Simulation summary

When NEt3 adsorbed on Ru(0001), with a full layer of H in fcc hollows (coverage 0.99 per nm², intact) is calculated with r2SCAN+rVV10 (remark: at best metastable, as a reacted form is lower in r2SCAN+rVV10), the d_min(H_ads···Ru_surf), nonbonded is 2.87 angstrom, the largest C-H bond length change upon adsorption is -0.013 angstrom and the maximum change in C–C bond length upon adsorption is 0.010 angstrom.